Simulation summary

r2SCAN predicts that SrPtCuZn (space group R3m) has a phonon-limited basal-plane resistivity at room temperature of 9.600 micro-ohm cm, a phonon-induced electrical resistivity in the c direction at room temperature of 49.82 micro-ohm cm, a λ of 0.291 and an electron mean free path λ (300 K) of 12.86 nm.
PBEsol gives Pt2Sn (space group I4/mmm) a phonon-limited basal-plane resistivity at room temperature of 5.689 micro-ohm cm, a phonon-induced electrical resistivity in the c direction at room temperature of 3.774 micro-ohm cm, a λ of 0.252 and an electron mean free path λ (300 K) of 20.72 nm.
r2SCAN gives SrAg2GaSi (space group I4mm) a phonon-limited basal-plane resistivity at room temperature of 21.14 micro-ohm cm, a phonon-induced electrical resistivity in the c direction at room temperature of 9.983 micro-ohm cm, a λ of 0.393 and an electron mean free path λ (300 K) of 9.955 nm.
r2SCAN predicts that Ti4SiC2S (space group P-6m2) has a phonon-limited basal-plane resistivity at room temperature of 28.75 micro-ohm cm, a phonon-induced electrical resistivity in the c direction at room temperature of 29.66 micro-ohm cm, a λ of 0.349 and an electron mean free path λ (300 K) of 7.008 nm.
r2SCAN gives NiAs-type vanadium phosphide (initial structure: NiAs type) a phonon-limited basal-plane resistivity at room temperature of 35.95 micro-ohm cm, a phonon-induced electrical resistivity in the c direction at room temperature of 21.57 micro-ohm cm, a λ of 0.277 and an electron mean free path λ (300 K) of 5.418 nm.
r2SCAN predicts that PtPdNi2Si2 (space group P4mm) (+1.6% [001] uniaxial strain) has a phonon-limited basal-plane resistivity at room temperature of 11.59 micro-ohm cm, a phonon-induced electrical resistivity in the c direction at room temperature of 15.01 micro-ohm cm, a λ of 0.133 and an electron mean free path λ (300 K) of 23.09 nm.
PBEsol predicts that body-centered cubic barium ((001) biaxial strain, ε = -3%) has a phonon-limited basal-plane resistivity at room temperature of 33.59 micro-ohm cm, a phonon-induced electrical resistivity in the c direction at room temperature of 32.46 micro-ohm cm, a λ of 0.298 and an electron mean free path λ (300 K) of 8.363 nm. Experimentally, unstrained Ba (Im-3m) has a resistivity of 36 μΩ cm (293 K).
PBEsol gives CaLa2Mg (space group P4/mmm) (on the lattice of CaLa2Zn) a phonon-limited basal-plane resistivity at room temperature of 54.96 micro-ohm cm, a phonon-induced electrical resistivity in the c direction at room temperature of 69.37 micro-ohm cm, a λ of 0.390 and an electron mean free path λ (300 K) of 3.885 nm.
PBEsol predicts that Zr2Si (dizirconium silicide) (space group P63/mmc) has a phonon-limited basal-plane resistivity at room temperature of 60.58 micro-ohm cm, a phonon-induced electrical resistivity in the c direction at room temperature of 19.45 micro-ohm cm, a λ of 0.201 and an electron mean free path λ (300 K) of 9.033 nm. When Zr2Si (tetragonal, I4/mcm) is measured, the resistivity is 49.4 μΩ cm.
r2SCAN predicts that WMo5 (space group P-3m1) has a phonon-limited basal-plane resistivity at room temperature of 5.910 micro-ohm cm, a phonon-induced electrical resistivity in the c direction at room temperature of 5.737 micro-ohm cm, a λ of 0.390 and an electron mean free path λ (300 K) of 13.14 nm.
r2SCAN gives Mg3ZnGa2Al3 (space group P-62m) a phonon-limited basal-plane resistivity at room temperature of 15.67 micro-ohm cm, a phonon-induced electrical resistivity in the c direction at room temperature of 9.163 micro-ohm cm, a λ of 0.378 and an electron mean free path λ (300 K) of 12.24 nm.
PBEsol predicts that HfTi2B6 (space group P6/mmm) has a phonon-limited basal-plane resistivity at room temperature of 5.649 micro-ohm cm, a phonon-induced electrical resistivity in the c direction at room temperature of 7.310 micro-ohm cm, a λ of 0.109 and an electron mean free path λ (300 K) of 39.80 nm.
r2SCAN gives IrAuSn4 (space group P4/mmm) a phonon-limited basal-plane resistivity at room temperature of 22.00 micro-ohm cm, a phonon-induced electrical resistivity in the c direction at room temperature of 17.23 micro-ohm cm, a λ of 0.443 and an electron mean free path λ (300 K) of 8.970 nm.
r2SCAN gives SrAg2Cu (space group R3m) a phonon-limited basal-plane resistivity at room temperature of 9.535 micro-ohm cm, a phonon-induced electrical resistivity in the c direction at room temperature of 28.34 micro-ohm cm, a λ of 0.322 and an electron mean free path λ (300 K) of 12.73 nm.
r2SCAN gives Sc4CNO2 (space group I4/mmm) a phonon-limited basal-plane resistivity at room temperature of 15.27 micro-ohm cm, a phonon-induced electrical resistivity in the c direction at room temperature of 14.23 micro-ohm cm, a λ of 0.265 and an electron mean free path λ (300 K) of 13.02 nm.
r2SCAN predicts that Ti2WSi2 (space group P4/mbm) has a phonon-limited basal-plane resistivity at room temperature of 30.42 micro-ohm cm, a phonon-induced electrical resistivity in the c direction at room temperature of 34.16 micro-ohm cm, a λ of 0.247 and an electron mean free path λ (300 K) of 8.430 nm.
r2SCAN predicts that TaRu4Al3 (space group P4/mmm) has a phonon-limited basal-plane resistivity at room temperature of 10.96 micro-ohm cm, a phonon-induced electrical resistivity in the c direction at room temperature of 11.19 micro-ohm cm, a λ of 0.226 and an electron mean free path λ (300 K) of 13.13 nm.
r2SCAN gives BaZn (space group P4/mmm) (on the lattice of BaMg) a phonon-limited basal-plane resistivity at room temperature of 54.09 micro-ohm cm, a phonon-induced electrical resistivity in the c direction at room temperature of 54.91 micro-ohm cm, a λ of 0.792 and an electron mean free path λ (300 K) of 3.327 nm.
r2SCAN predicts that TiRuIr6 (space group P4/mmm) has a phonon-limited basal-plane resistivity at room temperature of 15.78 micro-ohm cm, a phonon-induced electrical resistivity in the c direction at room temperature of 14.73 micro-ohm cm, a λ of 0.434 and an electron mean free path λ (300 K) of 5.250 nm.
r2SCAN predicts that Ta3MoN4 (space group P-6m2) has a phonon-limited basal-plane resistivity at room temperature of 31.96 micro-ohm cm, a phonon-induced electrical resistivity in the c direction at room temperature of 34.17 micro-ohm cm, a λ of 0.632 and an electron mean free path λ (300 K) of 5.304 nm.
r2SCAN gives Zr6BSi2 (space group P-62m) (fixed Ti6BSi2 cell) a phonon-limited basal-plane resistivity at room temperature of 114.3 micro-ohm cm, a phonon-induced electrical resistivity in the c direction at room temperature of 37.60 micro-ohm cm, a λ of 0.877 and an electron mean free path λ (300 K) of 2.076 nm.
r2SCAN gives Ta3In (space group P4/mmm) a phonon-limited basal-plane resistivity at room temperature of 23.24 micro-ohm cm, a phonon-induced electrical resistivity in the c direction at room temperature of 45.21 micro-ohm cm, a λ of 0.341 and an electron mean free path λ (300 K) of 6.348 nm.
PBEsol predicts that CaAu5Zn (space group I-4m2) (fixed SrAu5Zn cell) has a phonon-limited basal-plane resistivity at room temperature of 19.69 micro-ohm cm, a phonon-induced electrical resistivity in the c direction at room temperature of 26.50 micro-ohm cm, a λ of 0.442 and an electron mean free path λ (300 K) of 7.730 nm.
PBEsol gives Mg4HfAg (space group P4/mmm) (remark: doubtful) a phonon-limited basal-plane resistivity at room temperature of 12.29 micro-ohm cm, a phonon-induced electrical resistivity in the c direction at room temperature of 26.94 micro-ohm cm, a λ of 0.346 and an electron mean free path λ (300 K) of 8.642 nm.